Simulation summary

Hf3Rh5 contact to GaSb (110) | r²SCAN | interface energy: 0.68 J/m²
Be on CdS(10-10) | r²SCAN | interface energy: 0.52 J/m²
HgxMg1−xS (x = 0.5)/GaAs1−xPx (x = 0.5), strained to Ge (110) | HSE06 with spin–orbit coupling | hole barrier from the first layer into the second: -1.136 eV | calculated first layer's gap: 2.008 eV | calculated second layer's gap: 1.643 eV
VH2 on InAlAs2(110) | r²SCAN with HSE06 band edges (remark: this method failed its lab check) | electron barrier: 0.37 eV | hole barrier: 0.99 eV
GaAs/In0.125Al0.8125Ga0.0625P, strained to GaAs (001) | HSE06 with spin–orbit coupling | electron barrier from the first layer into the second: -0.173 eV | hole barrier from the first layer into the second: 0.815 eV | calculated first layer's gap: 1.304 eV | calculated second layer's gap: 1.947 eV
tetragonal TaNi2 (110) on top of cubic RaF2 (111) | r²SCAN+rVV10 | shortest distance across: 2.11 Å | interface dipole: 2.52 eV
Pbca PdS2(001) on Fm-3m LaN(100) | r²SCAN+rVV10 | work of separation: 0.76 J/m² | shortest distance across: 2.93 Å | interface dipole: 1.33 eV
Al3Be/a-HfO2 interface | r²SCAN (remark: a learned potential made the glass) | work function of the parted electrode: 4.130 eV | unrelaxed work of separation: 2.251 J/m²
Bi3Ni on amorphous SiO2 | r²SCAN with HSE06 band edges (remark: a learned potential made the glass; doubtful) | hole barrier: 5.118 eV
crystalline Zr3NbN4 on amorphous ZrO2 | r²SCAN with HSE06 band edges (remark: a learned potential made the glass; doubtful) | hole barrier: 4.265 eV
LaGaO3/SrTiO3, strained to SrTiO3 (001) | a dielectric-dependent hybrid with spin–orbit coupling (remark: this method failed a lab check: barrier for electrons) | electron barrier from the first layer into the second: -2.007 eV
Ge1−xSnx (x = 0.125)/ZnxCd1−xS (x = 0.125), strained to Ge0.875Sn0.125 (110) | HSE06 with spin–orbit coupling | hole barrier from the first layer into the second: 2.042 eV | calculated first layer's gap: 0.269 eV | calculated second layer's gap: 2.192 eV
cubic La2Hf2O7 (110) on top of W (110) [Im-3m] | r²SCAN+rVV10 (remark: an idealized interface; this method failed its lab check) | inverse interface capacitance with frozen ions: 4.4 m²/F | added equivalent oxide thickness with frozen ions: 1.5 Å
GaN–a-Nb0.8Hf0.2O1.75N0.44 interface | r²SCAN with hybrid band edges (remark: a learned potential made the glass; this method failed a lab check: barrier for electrons) | electron barrier: 0.621 eV
hexagonal AlN (10-10) on hexagonal BN (0001) | r²SCAN+rVV10 with HSE06 band edges | valence offset (film less substrate): -0.05 eV | conduction offset (film less substrate): 0.08 eV
4H-SiC–a-Zn0.6Mg0.4O interface | r²SCAN (remark: a learned potential made the glass) | insulator density: 4.314 g/cm³ | insulator's optical permittivity: 3.550
rhombohedral AlF3 (01-12) on top of cubic Ni (100) | r²SCAN+rVV10 (remark: an idealized interface; this method failed its lab check) | inverse interface capacitance with relaxed ions: -8.9 m²/F | added equivalent oxide thickness with relaxed ions: -3.1 Å
largely disordered CuHf on amorphous ZrO2 with 2 O/nm² between them | r²SCAN (remark: a learned potential made the glass; this method failed its lab check) | effective work function: 3.565 eV
2D heterostructure MoSTe/PdSe2 | r²SCAN+rVV10 | binding energy: 16.40 meV/Å² | spacing: 3.525 Å | interface dipole: -0.152 eV
single-layer WS2–a-B0.9Al0.1O1.5 interface | dielectric-dependent PBE0 (remark: a learned potential made the glass; this method failed its lab check) | calculated insulator gap: 10.032 eV
hexagonal NbB2 (10-11) on top of rhombohedral ZnGeO3 (0001) | r²SCAN+rVV10 | shortest distance across: 2.09 Å | interface dipole: 0.03 eV
Ce (111)/Sr-terminated SrZrO3 (010) (orthorhombic perovskite type) stack | r²SCAN+rVV10 | spacing: 2.80 Å
BiScO3/BiAlxLu1−xO3 (x = 0.5), strained to BiAl0.5Lu0.5O3 (001) | a dielectric-dependent hybrid with spin–orbit coupling | hole barrier from the first layer into the second: 0.249 eV | calculated first layer's gap: 3.555 eV | calculated second layer's gap: 3.542 eV
orthorhombic BaCu2Se2 (001) on top of tetragonal Ag2BaGeS4 (110) | r²SCAN+rVV10 | work of separation: 1.05 J/m² | shortest distance across: 2.22 Å | interface dipole: 0.59 eV
TaSi2 contact to GaN (0001) | r²SCAN | interface energy: 1.51 J/m²
cubic SrTl (110) on top of hexagonal SrAgP (10-10) | r²SCAN+rVV10 (remark: this method failed a lab check: work of separation) | work of separation: 0.90 J/m²
AlAs/AlAs1−xPx (x = 0.375), strained to GaAs (001) | HSE06 with spin–orbit coupling | electron barrier from the first layer into the second: -0.166 eV | hole barrier from the first layer into the second: 0.129 eV | calculated first layer's gap: 1.971 eV | calculated second layer's gap: 1.935 eV
CuAu (101)/SnO2 (100) (rutile type) stack | r²SCAN+rVV10 (remark: this method failed a lab check: a work of adhesion's change between two substrates) | work of separation: 1.01 J/m² | work of adhesion (at most twice the metal's surface energy): 1.01 J/m² | contact angle: 106 degrees
hexagonal YSi2 (11-20) on top of tetragonal AgInS2 (101) | r²SCAN+rVV10 | shortest distance across: 2.30 Å | interface dipole: -1.02 eV
hexagonal Hf2S (0001) on top of rhombohedral B (10-11) | r²SCAN+rVV10 with HSE06 band edges (remark: this method failed a lab check: a barrier's change between two metals on one substrate) | electron barrier: 1.04 eV | hole barrier: 1.02 eV
cubic HfO2 (110) on orthorhombic SiB3 (010) | r²SCAN+rVV10 with HSE06 band edges | valence offset (film less substrate): -2.93 eV | conduction offset (film less substrate): 0.32 eV
2D heterostructure SnS2/TiNBr | r²SCAN+rVV10 with HSE06 band edges | electron barrier from the lower sheet into the upper: 0.423 eV